Calculated properties

## In3Ga2PAs4 [Cm]
B1WC results
calculated band gap: 0.7 eV

## cubic NbPd₇ [Fm3̄m], at 3 GPa
DFT (PBEsol) results
volume: 15 Å³ per atom

## 1T-TiTe₂, -3% biaxial strain in the (11-20) plane
PBEsol+DMFT results
largest lasting moment of a d shell in the paramagnet: 0.101 μB
largest instantaneous moment of a d shell: 1.557 μB
mass enhancement of the quasiparticles: 1.151

## orthorhombic MgRuGa [Cmcm]
r2SCAN meta-GGA results
volume: 16 Å³ per atom